Calculated properties

| Formula | Space group | Case | Theory | Remark | Result |
|---|---|---|---|---|---|
| LiCuC2 | P4/mmm | - | rev-vdW-DF2 | - | DOS within ~0.2 eV of E_F 0.049 states/eV per atom |
| Sc2IrAg | Fm-3m | - | DFT-PBEsol | - | DOS within ~0.2 eV of E_F 0.604 states/eV per atom; Fermi velocity averaged over the Fermi surface 4.722 10⁵ m/s; G_Hill 41.25 GPa; E_Hill 112.3 GPa; stiffness matrix element C11 170.6 GPa; stiffness matrix element C12 116.5 GPa |
| TaW | Pmm2 | - | MS-PBEl | doubtful: the average over energy may be far from the value at the Fermi level itself, and can even change the other way | DOS within ~0.2 eV of E_F 0.898 states/eV per atom |
| SrPbCu2O2S2 | P3m1 | - | mBEEF | - | DOS within ~0.2 eV of E_F 0.756 states/eV per atom |
| ZrPd2Au | I4/mmm | at 10 GPa | WC | - | DOS within ~0.2 eV of E_F 0.317 states/eV per atom; Fermi velocity averaged over the Fermi surface 6.005 10⁵ m/s |
| NiAs-type vanadium monosulfide | - | - | mBEEF | - | DOS within ~0.2 eV of E_F 0.755 states/eV per atom; Fermi velocity averaged over the Fermi surface 3.589 10⁵ m/s |
| Cu3SbSe4 | I-42m | - | DFT-PBEsol | - | DOS within ~0.2 eV of E_F 0.329 states/eV per atom |
| Cd4SnTe5 | Immm | - | DFT-PBEsol | - | DOS within ~0.2 eV of E_F 0.182 states/eV per atom; G_Hill 26.72 GPa; E_Hill 68.99 GPa; Poisson's ratio from the Hill-averaged bulk and shear moduli 0.291; polycrystalline longitudinal sound velocity 3.534 km/s; v_t (polycrystal) 1.919 km/s |
| Ga3AlN3As | P3m1 | - | DFT-r2SCAN | - | DOS within ~0.2 eV of E_F 0.097 states/eV per atom |
| LaCo2Si2 | I4/mmm | on the lattice of LaOs2Si2 | HISS | - | DOS within ~0.2 eV of E_F 0.254 states/eV per atom; near-E_F spin polarization 2.09 %; largest atomic spin magnetic moment 1.897 μ_B |
| FeCo2Ga | Fm-3m | - | DFT-PBEsol | - | DOS within ~0.2 eV of E_F 0.288 states/eV per atom; Fermi velocity averaged over the Fermi surface 5.896 10⁵ m/s; near-E_F spin polarization 51.62 %; largest atomic spin magnetic moment 2.764 μ_B |
| Pb4CGe3 | P-4m2 | - | DFT-HSE06 | - | DOS within ~0.2 eV of E_F 0.213 states/eV per atom |
| LaAl | Pm-3m | - | HSEsol | - | DOS within ~0.2 eV of E_F 0.216 states/eV per atom; Fermi velocity averaged over the Fermi surface 6.736 10⁵ m/s |
| Au3InSnBi | R3 | +1.8% shear strain between [11-20] and [1-100] | r2SCAN+SOC | - | DOS within ~0.2 eV of E_F 0.363 states/eV per atom |
| Cu2In | Cmcm | at 2 GPa | DFT-r2SCAN | - | DOS within ~0.2 eV of E_F 0.267 states/eV per atom |
| W2MoNi | P4/mmm | - | AM05 | - | DOS within ~0.2 eV of E_F 0.825 states/eV per atom; Fermi velocity averaged over the Fermi surface 5.184 10⁵ m/s |